Computed values

When Pb3Zn3SeTe5 (P3m1) (at 1.5 GPa) is calculated with MACE-MPA-0 (machine-learned potential), the volume is 34.5 Å³/atom. We ran DFT (r2SCAN) on cubic Rb2SiF6 (Fm-3m) and found that its lowest optical phonon at the zone centre (negative if imaginary) is 84.70 cm⁻¹, its mean lattice thermal conductivity at 300 K is 1.462 W/(m K) and its mean lattice thermal conductivity at 300 K with a single isotope of each element is 1.466 W/(m K).